Calculated properties

CH2CCH2 adsorbed on Mo(321) by optB88-vdW//rev-vdW-DF2 (remark: the same calculation in rev-vdW-DF2 missed its lab check) => adsorption energy E<sub>ads</sub> (negative = bound) -2.80 eV, formation energy relative to CH<sub>4</sub>(g) and H<sub>2</sub>(g) 1.84 eV
the aqueous reaction CH3C(O)OOH + Ge(SiH3)3(SiH2OH) → CH3COOH + Ge(SiH3)3(OSiH2OH), undissociated molecules at 1 mol/L in pure water, no explicit solvent by ωB97M-V/C-PCM//B3LYP-D4 (remark: checked against only a few measurements) => ΔG of reaction (25 °C) -434.0 kJ mol⁻¹
H interstitial in amorphous In-Ga-O (In:Ga = 1:2), charge: -1, H–Ga bond: 1.52 Å, nearest O to H: 2.30 Å by r2SCAN meta-GGA (remark: a learned potential made the glass; this method's wavenumbers just missed their lab check) => highest harmonic vibrational frequency of H 2152 1/cm, Bader charge of H -0.37 e
pristine Ir(111), O atom (bonded to C and Al, and to Ir of the surface) of intact adsorbed AlMe2(OiPr), at a coverage of 0.98/nm² by r²SCAN+rVV10 (remark: partly dissociated, with a bond stretched by over 18%) => O–C bond length 1.44 Å, O–Al bond length 1.80 Å, d(O–Ir_surf) 2.15 Å, vertical distance above the highest heavy atom of the adsorbate-free surface 2.2 Å
gas-phase ion-pair formation e⁻ + SbH2(OMe) → SbH2⁻ + OCH3⁺ (rearranged) + e⁻ by PBE0-D3(BJ)//ωB97X-D3(BJ) (remark: not checked against measurements) => thermochemical threshold E<sub>th</sub>(0 K) 8.61 eV
MoCp2(NH) adsorbed on Mo/N-terminated β-Mo2N(001) by rev-vdW-DF2 (remark: this method missed its lab check; the program warned about an electronic state; some starts fell apart, so it may be short-lived) => formation energy w.r.t. Mo(s) + CH<sub>4</sub>(g) + NH<sub>3</sub>(g) + H<sub>2</sub>(g) 8.49 eV
gas-phase reaction Se(NHMe)2 → SeH(NHMe) + HN=CH2 by ωB97M-V//PBE0-D3(BJ) (remark: not checked against measurements) => one-step enthalpic barrier at 298 K 219.8 kJ mol⁻¹, Δ‡G (one step, 298 K, 1 bar) 219 kJ mol⁻¹, Δ‡G (one step, 500 K, 1 bar) 219 kJ mol⁻¹, Δ‡G (one step, 700 K, 1 bar) 218 kJ mol⁻¹
the gas-phase reaction Rh(acac)(chd) → Rh(acac) + chd, acac: acetylacetonato, chd: 1,3-cyclohexadiene by CCSD(T)//PBE0-D3(BJ) (remark: not checked against measurements; a ground state's spin is unsure) => bond dissociation enthalpy (BDE) at 298 K 335.0 kJ mol⁻¹
gas-phase reaction [In(vinyl)3]2 → 2 In(vinyl)3 by a collision-limit estimate on r²SCAN-D4//PBE0-D3(BJ) (remark: not checked against measurements) => log₁₀ of the upper-bound high-pressure-limit rate coefficient in s⁻¹ at 200 °C 10.0, log₁₀ of the upper-bound high-pressure-limit rate coefficient in s⁻¹ at 300 °C 11.5, log₁₀ of the upper-bound high-pressure-limit rate coefficient in s⁻¹ at 400 °C 12.6
Os in P6<sub>3</sub>/mmc, free-standing (0001) slab, 4.1 nm thick,, 19-atomic-layer-thick film by r2SCAN meta-GGA => separation of atomic planes 1 and 2 from the top after relaxation 2.077 Å, separation of atomic planes 2 and 3 from the top after relaxation 2.159 Å, separation of atomic planes 3 and 4 from the top after relaxation 2.180 Å
*SiClCH2CHCH2 → *SiCH2CHCH2 + *Cl on NiSi2(111) (Si-terminated) by rev-vdW-DF2 (remark: not checked against measurements) => reaction energy at infinite separation of the adsorbed species -0.04 eV
amorphous In-Zn oxide (In:Zn = 1:1), O atom (bonded to 3 In and 1 Zn; 2.72 Å from the defect) at interstitial H (charge -1; as H on metal; nearest metals Zn at 1.7 Å, Zn at 1.8 Å, In at 2.2 Å, Zn at 3.3 Å and Zn at 3.3 Å) by r2SCAN meta-GGA (remark: such values missed their lab check; a learned potential made the glass; usually not the lowest form at this charge; includes a lasting rearrangement of the glass; the sign means little, as η is near 1) => ¹⁷O quadrupolar coupling constant C_Q -2.31 MHz, EFG asymmetry parameter η 0.92
RhAl (CsCl prototype), Σ5 (310)[001] symmetric tilt GB, Mn on Al site, areal solute density 1/0.84 nm⁻² by r2SCAN meta-GGA (remark: not checked against measurements) => change in ideal work of separation per segregant atom, Rice-Wang thermodynamic model, segregant at its most favourable site on either fracture surface (negative if embrittling) 0.10 eV, areal change in separation energy caused by the solute, for the most favorable site on either fracture surface 0.02 J m-2, free surface segregation energy E<sub>seg</sub> (bulk RhAl substitutional reference, solute in its lowest-energy site on either fracture surface, exothermic negative) 0.03 eV
baddeleyite-type HfO<sub>2</sub>, P dopant on an O site (PO), charge +1, at a 3-fold site of O, C1 symmetry, atom: the defect's P, with 1 O and 3 Hf as neighbours by r2SCAN meta-GGA => on-site IFC along the stiffest principal axis (rest of the lattice fixed) 26.8 eV/Å², middle eigenvalue of the on-site force-constant matrix with all other atoms held fixed 14.4 eV/Å², smallest eigenvalue of the on-site force-constant matrix with all other atoms held fixed 10.2 eV/Å²
bare Ru(0001) surface, bis(ethylcyclopentadienyl)ruthenium adsorbed on a full inhibitor layer of trichloro(propyl)silane (bound by Si(nPr)Cl3 → SiC3H7Cl* + 2 Cl*; 1.3 per nm²), supercell area of 1.57 nm² by transition-state theory on optB88-vdW//r²SCAN+rVV10 (remark: not checked against measurements; with estimated vibrations) => k<sub>B</sub> T² d ln k<sub>des</sub>/dT for molecular desorption at 250 °C 1.73 eV, log10 k<sub>des</sub> (k<sub>des</sub> in s⁻¹) for desorption of the intact molecule at 150 °C -2.2, log10 k<sub>des</sub> (k<sub>des</sub> in s⁻¹) for desorption of the intact molecule at 250 °C 1.8, log10 k<sub>des</sub> (k<sub>des</sub> in s⁻¹) for desorption of the intact molecule at 350 °C 4.5
surface reaction Ni(CH<sub>2</sub>CHCH<sub>2</sub>)<sub>2</sub>* + H* ⟶ Ni(CH<sub>2</sub>CHCH<sub>2</sub>)* + CH<sub>3</sub>CHCH<sub>2</sub>* on the Ni(111) slab by rev-vdW-DF2 (remark: this method puts whole depositions too far uphill) => reaction energy at infinite separation of the adsorbed species 0.09 eV
HF on bare NiSi(010), Miller indices referred to the Pnma cell with b as the short axis, molecular adsorption, coverage 0.89 nm⁻² by RPA@PBEsol//r²SCAN+rVV10 (remark: not checked against measurements; the thin slab distorts; the surface is metastable, as it has a lower form; at best metastable, as a reacted form is lower in r2SCAN+rVV10) => adsorption energy (negative if bound) -0.11 eV
interstitial F in a non-crystalline In-Ga-Zn mixed oxide (In:Ga:Zn = 1:3:6 by moles of metal), E<sub>F</sub> at the CBM, referenced to ½F<sub>2</sub> by DD-PBE0 (remark: a learned potential made the glass; not checked against measurements) => site-to-site standard deviation of the formation energy in charge state -1 0.32 eV
gas-phase dissociative ionization e⁻ + SiPhCl2 → SiPhCl + Cl⁺ + 2 e⁻ by PBE0-D3(BJ)//ωB97X-D3(BJ) (remark: not checked against measurements) => thermochemical threshold E<sub>th</sub>(0 K) 16.38 eV
gas-phase ion-pair formation e⁻ + dmae → (CH3)2NCH2CH2⁺ (rearranged) + O⁻ + e⁻, parent molecule: 2-dimethylaminoethoxyl radical by CCSD(T)//ωB97X-D3(BJ) (remark: not checked against measurements) => thermochemical threshold E<sub>th</sub>(0 K) 7.20 eV
polar Pca2_1 Hf<sub>0.5</sub>Zr<sub>0.5</sub>O<sub>2</sub>(001) slab between the (110) faces of two tungsten electrodes shorted together, 8 cation planes thick, ordered alloy, bcc W strained to fit the film, abrupt single-domain model, polarization counted from cubic fluorite, with 1 O removed for each outermost cation at its top interface, polarized toward the top interface by TASK on r²SCAN+rVV10 geometries (remark: not checked against measurements) => normal component of the electric field within the film (negative if directed against the polarisation) -6.1 MV/cm
amorphous In-Ga-Zn-O (In:Ga:Zn = 1:4:1), In atom (bonded to 6 O at 2.07 to 2.33 Å), sample 1, generated by quenching, no defect introduced by r²SCAN with semicore states (remark: such values missed their lab check, which had only other elements; a learned potential made the glass) => ¹¹⁵In nuclear quadrupole coupling constant (C_Q) 222 MHz
amorphous Ga-Zn mixed oxide with a molar Ga-to-Zn ratio of 5:1, Ga atom (bonded to 4 O; 3.45 Å from the defect) at an O vacancy (charge +2; the missing O was bonded to 3 Ga and 1 Zn; nearest metals Ga at 1.9 Å, Zn at 2.4 Å, Ga at 2.4 Å, Ga at 2.5 Å and Ga at 3.2 Å) by HSE06 on r²SCAN geometries (remark: such values missed their lab check; a learned potential made the glass) => ⁷¹Ga C_Q 13.7 MHz
TiAl in P4/mmm, interstitial N atom (N<sub>i</sub>), energetically preferred site, N with 2 Al and 4 Ti neighbors by r2SCAN meta-GGA (remark: run without spin, though r2SCAN would give the crystal moments) => smallest ħω of the three localized N modes in a rigid host lattice 54 meV, second-lowest of the three local vibrational mode energies of N (host atoms fixed) 70 meV, vibrational quantum hν of N in a rigid host (stiffest of three modes) 70 meV